{"compound": "ZnPbTi4N2", "space_group": "P-6m2", "method": "optB88-vdW", "density of states within about 0.4 eV of the Fermi level [states/eV per atom]": 0.598}
{"compound": "Au12Ag3Zn", "space_group": "P4/mmm, no. 123", "system": "neutral vacancy on the Au sublattice (site 1 of 5), 32-atom cell", "method": "r2SCAN+SOC", "density of states within about 0.4 eV of the Fermi level [states/eV per atom]": 0.287}
{"compound": "Zr4AsN2S", "space_group": "P-6m2", "system": "neutral S interstitial, 32-atom cell", "method": "PBEsol", "density of states within about 0.4 eV of the Fermi level [states/eV per atom]": 0.380}
{"compound": "Zn2AlTe4", "space_group": "P-42m, no. 111", "system": "Al-site Pb, 1 in 4", "method": "r2SCAN+SOC", "density of states within about 0.4 eV of the Fermi level [states/eV per atom]": 0.459}
{"compound": "Rh5Ge2Si", "space_group": "Pbam, no. 55", "system": "Si-site In, 1 in 4", "method": "LDA", "density of states within about 0.4 eV of the Fermi level [states/eV per atom]": 0.541}
{"compound": "Mg5Ag6Al", "space_group": "C2/m, no. 12", "system": "neutral vacancy on the Mg sublattice (site 1 of 3), 24-atom cell", "method": "HSE06", "density of states within about 0.4 eV of the Fermi level [states/eV per atom]": 0.235}
{"compound": "B11 TiAu", "space_group": "P4/nmm", "system": "Na substituting for Ti, 12.5% Na", "method": "r2SCAN", "density of states within about 0.4 eV of the Fermi level [states/eV per atom]": 0.801}
{"compound": "TaRhNiCu", "space_group": "I-4m2, no. 119", "method": "HSE06", "density of states within about 0.4 eV of the Fermi level [states/eV per atom]": 0.354}
{"compound": "GaGeSb", "space_group": "P-3m1, no. 164", "system": "neutral Sb antisite on the Ge site, 24-atom cell", "method": "MS-B86bl", "density of states within about 0.4 eV of the Fermi level [states/eV per atom]": 0.169}
{"compound": "Ti4AgC3", "space_group": "P63/mmc, no. 194", "method": "PBEsol", "density of states within about 0.4 eV of the Fermi level [states/eV per atom]": 0.461}
{"compound": "ZrIrCuAl", "space_group": "F-43m, no. 216", "system": "neutral vacancy on the Ir sublattice, 32-atom cell", "method": "r2SCAN", "density of states within about 0.4 eV of the Fermi level [states/eV per atom]": 0.554}
{"compound": "MnRh5Se8", "space_group": "I-4m2, no. 119", "system": "Se-site S (next to 4 Rh), 1 in 16", "method": "r2SCAN", "remark": "doubtful", "density of states within about 0.4 eV of the Fermi level [states/eV per atom]": 0.345, "spin polarisation near the Fermi level [%]": 18.72, "net spin moment of the cell [μB]": 4.016, "largest spin moment on one atom [μB]": 4.078}
{"compound": "Ti2MoRu", "space_group": "P4/mmm, no. 123", "system": "neutral vacancy on the Ru sublattice, 32-atom cell", "method": "WC", "density of states within about 0.4 eV of the Fermi level [states/eV per atom]": 0.969}
{"compound": "Nb2CN", "space_group": "P-6m2, no. 187", "system": "C-site Cl, 1 in 8", "method": "r2SCAN", "density of states within about 0.4 eV of the Fermi level [states/eV per atom]": 0.348}
{"compound": "SrLa2Rh9", "space_group": "R-3m", "system": "neutral La vacancy, 36-atom cell", "method": "r2SCAN", "density of states within about 0.4 eV of the Fermi level [states/eV per atom]": 1.108}
{"compound": "NbTi5Si6", "space_group": "Immm", "system": "Ge substituting for Si (site 1 of 3), 1 in 12", "method": "optB88-vdW", "density of states within about 0.4 eV of the Fermi level [states/eV per atom]": 0.604}